{"formula": "inverse spinel nickel cobalt oxide", "sg": "Imma", "xc": "PBEsol", "remark": "doubtful", "DOS within ~0.4 eV of EF [states/eV per atom]": 0.494, "spin polarization near the Fermi level [%]": -63.64, "maximum site-projected spin moment [Bohr magnetons]": 2.222}
{"formula": "Cu₅Zn₂Al", "sg": "I4/mmm", "xc": "HSE06", "DOS within ~0.2 eV of EF [states/eV per atom]": 0.220}
{"formula": "ScAg₂InO₄ (10-10)", "sg": "P-3m1", "case": "slab thickness = 14.0 Å", "xc": "HSE06", "calculated Eg [eV]": 1.96}
{"formula": "HfMnIr₂Co₂Al₂", "sg": "P-4m2", "xc": "PBEsol", "DOS within ~0.4 eV of EF [states/eV per atom]": 0.308, "spin polarization near the Fermi level [%]": 43.89, "maximum site-projected spin moment [Bohr magnetons]": 3.087}